{"formula": "initially bare Co(0001), after adsorbing 1.6 H per nm²", "case": "0.63 nm² cell", "xc": "r2SCAN+rVV10", "remark": "from a provisional projection", "mean H-Co ICOHP (added H bonded to 3 Co, in an hcp hollow) [eV]": -1.39, "mean H-Co bond order ICOBI (added H bonded to 3 Co, in an hcp hollow)": 0.19}